Compound & Symmetry & Theory & Mixing energy relative to Si$_3$N$_4$ and Ge$_3$N$_4$ in the Fd$\bar{3}$m structure [meV/atom] \\
\hline
Si$_5$GeN$_8$ & R$\bar{3}$m, #166 & MACE-MPA-0 (machine-learned potential) & 26.05 \\